First-principles data

InAlAs2 in P3m1, #156, +3.6% uniaxial strain along [0001]; PET-OMAD-S (machine-learned potential); volume: 26.0 Å³ per atom
CdMnTi2O6 in R-3, #148, R-3 order with 100% unlike pairs; SevenNet-l3i5 (machine-learned potential); volume: 11.7 Å³ per atom
CuMnO2 in P4/mmm, #123; CHGNet 0.3.0 (machine-learned potential); θ_D from the mean sound velocity: 383.9 K
ScInN2 in P3m1, #156; PET-OMat-S+D3(BJ) (machine-learned potential); volume: 14.9 Å³ per atom